At the HSEsol level, CdI2-type zirconium(IV) telluride shows an electronic density of states near the Fermi level (within about 0.2 eV) of 0.152 states/eV per atom and a Fermi-surface average of vF of 3.893 10⁵ m/s.